Calculated properties

compound; symmetry; system; functional; result
FeCo2Ga; P4/mmm; -; PBEsol; "N(E) within ~0.2 eV of EF 0.455 states/eV per atom; average Fermi velocity 3.691 10⁵ m/s; DOS spin polarization near EF 13.16 %; largest atomic spin magnetic moment 2.713 μ_B; orbital magnetic moment of the most magnetic element 0.057 μ_B; VRH shear modulus G 86.38 GPa"
HfZrTaS6; R3; on the lattice of HfZrTaSe6; optB88-vdW; N(E) within ~0.2 eV of EF 0.613 states/eV per atom
A15 Nb3Si; Pm-3n; -; PBEsol; N(E) within ~0.2 eV of EF 1.312 states/eV per atom
Sn3Ge6C; R3m; -; PBEsol; N(E) within ~0.2 eV of EF 0.247 states/eV per atom
TiHfGe; P-62m; under uniaxial strain of +2% in the [11-20] direction; r2SCAN; "N(E) within ~0.2 eV of EF 0.443 states/eV per atom; E(ε) − E(0) 4.309 meV atom⁻¹; uniaxial stress σ (positive in tension) 4.033 GPa"
Pt6MoNb; P4/mmm; -; LDA (VWN); "N(E) within ~0.2 eV of EF 1.330 states/eV per atom; DOS spin polarization near EF 8.43 %; largest atomic spin magnetic moment 0.680 μ_B"
Zn4NbTi; F-43m; -; TASK; N(E) within ~0.2 eV of EF 0.914 states/eV per atom
Nb3ScYC4; Cm; +2.4% equibiaxial strain in (001); HISS; N(E) within ~0.2 eV of EF 0.258 states/eV per atom
Ru3W; Imm2; -; TPSS; "N(E) within ~0.2 eV of EF 0.819 states/eV per atom; average Fermi velocity 4.796 10⁵ m/s"
In3AuSc2; P3m1; -; OFR2; N(E) within ~0.2 eV of EF 0.237 states/eV per atom
Al3Rh4Mg; Cmmm; -; vdW-DF2; N(E) within ~0.2 eV of EF 0.179 states/eV per atom
MoReSnS6; P3m1; -; HSE06; "N(E) within ~0.2 eV of EF 0.120 states/eV per atom; DOS spin polarization near EF 18.33 %; largest atomic spin magnetic moment 0.754 μ_B"
CuMo5; C2/m; -; r2SCAN; N(E) within ~0.2 eV of EF 0.694 states/eV per atom
MoRuIrO6; P3m1; -3.6% biaxial strain in the (0001) plane, other dimensions held; MS1; "N(E) within ~0.2 eV of EF 0.338 states/eV per atom; DOS spin polarization near EF -15.28 %; largest atomic spin magnetic moment 1.670 μ_B"
W2Co2NiRh; C2; -; optB88-vdW; N(E) within ~0.2 eV of EF 1.024 states/eV per atom
SnPbMgSe3; P3m1; with the lattice vectors of MgPbSnS3; PBEsol; "N(E) within ~0.2 eV of EF 0.053 states/eV per atom; VRH shear modulus G 34.77 GPa; Young's modulus E in the Hill approximation 92.64 GPa; single-crystal elastic constant C11 133.2 GPa; single-crystal elastic constant C12 55.31 GPa; single-crystal elastic constant C13 83.07 GPa"